DFT results

LAK on r2SCAN geometries predicts that a Zn atom (bonded to 4 O at 1.90 to 2.03 Å) in amorphous InGaZnO4 of low density (4.75 g/cm³) (defect-free, quenched sample 2) (remark: such values missed their lab check; a learned potential made the glass) has a ⁶⁷Zn quadrupolar coupling constant C_Q of 20.0 MHz.